DFT results

We ran r²SCAN+U and HSE06 on AgMgCo2F8 [Amm2] and found that its total (electronic + ionic) dielectric constant is 7.8.

We ran r²SCAN and r²SCAN+rVV10 on CsDyS2 [R-3m] and found that its total (electronic + ionic) dielectric constant is 11.7.

When BaBi3Fe3TiO12 [R3] is calculated with r²SCAN+U and HSE06, the total (electronic + ionic) dielectric constant is 43.1. Experiment gives Bi0.75Ba0.25Fe0.75Ti0.25O3 (alloy) a static permittivity of 557 (ceramic, doped with 0.1 wt% MnO2).

When Ba2Y2O5 [C2/m] is calculated with r²SCAN, the total (electronic + ionic) dielectric constant is 16.6.

When CsCuUSe3 [Cmcm] is calculated with r²SCAN+rVV10 and HSE06, the total (electronic + ionic) dielectric constant is 10.6.

When marcasite-type RuAs2 [Pnnm] is calculated with r²SCAN, the total (electronic + ionic) dielectric constant is 31.7.

We ran r²SCAN and r²SCAN+rVV10 on SrBi2Ta2O9 [Cmc21] and found that its total (electronic + ionic) dielectric constant is 34.4. When it is measured, the static permittivity is 200.

When ZrIrSb [F-43m] is calculated with r²SCAN, the total (electronic + ionic) dielectric constant is 21.1.